HSE06 predicts that the Al5PSb4 (100) surface (space group I-4, tetragonal) (9.5 Å film) (remark: doubtful: it includes the strain energy of another functional's geometry) has a specific surface energy of 1.09 J/m2. HSE06 predicts that the Y5Ru4Ni (110) surface (space group P4/mmm, tetragonal) (4.8 Å film) (remark: doubtful: it includes the strain energy of another functional's geometry) has a specific surface energy of 1.44 J/m2.